DFT results

## an extra Zn atom in organosilicate glass (SiCOH) with two methyl groups to three Si, mean over cells' lowest sites
HSE06 on r2SCAN geometries results
remark: not checked against measurements; the glass is a bond-switching model
transition level ε(0/+2) measured from the VBM: 2.73 eV

## zeta-Nb₂O₅, silicon on the niobium site (Si_Nb)
DD-RSH-CAM results
remark: this method missed its lab check
transition level ε(-1/+3) measured from the VBM: 2.56 eV
transition level ε(-1/+3) measured down from the CBM: 2.41 eV

## Cu on Pt's site in free-standing monolayer 1T-PtSe2
HSE06 hybrid DFT results
remark: a charge is only barely stable; such values missed their lab check
transition level ε(0/+1) measured from the VBM: 0.01 eV
transition level ε(0/+1) measured down from the CBM: 1.96 eV
position of the +1/0 defect transition level relative to E_vac: -6.12 eV

## 4H-SiC, rhodium on the silicon site (Rh_Si), Si(h) site, total magnetization 1 μ_B (q = 0) and 2 μ_B (q = -1)
HISS results
remark: this method missed its lab check
transition level ε(-1/0) measured from the VBM: 2.36 eV
transition level ε(-1/0) measured down from the CBM: 1.32 eV

## zinc blende GeSi, nickel on the silicon site (Ni_Si)
HSE06 hybrid DFT results
remark: less sure for a partly filled d or f shell; a charge may not be stable; this method missed its lab check
transition level ε(-2/-1) measured from the VBM: 0.93 eV
transition level ε(-2/-1) measured down from the CBM: 0.16 eV

## diamond cubic Si [Fd-3m], Mg on Si's site, net spin 1 μB at charge -1 and 0 μB at charge -2
r2SCAN meta-GGA results
remark: this method missed its lab check
transition level ε(-2/-1) measured from the VBM: 0.59 eV
transition level ε(-2/-1) measured down from the CBM: 0.18 eV

## amorphous MgSiO₃ with one added Ru atom, cell average, taking the minimum-energy configuration from each cell
PBEsol on r2SCAN geometries results
remark: not checked against measurements; a learned potential made the glass
transition level ε(+2/+3) measured from the VBM: 1.25 eV
transition level ε(-1/+2) measured from the VBM: 2.03 eV

## monoclinic As₂Se₃, magnesium on the arsenic site (Mg_As), site 4e (3 × Se, mean bond length 2.42 Å)
r2SCAN+rVV10 with HSE06 band edges results
remark: a charge may not be stable; this method missed its lab check
transition level ε(+1/+3) measured from the VBM: 0.11 eV
transition level ε(+1/+3) measured down from the CBM: 1.89 eV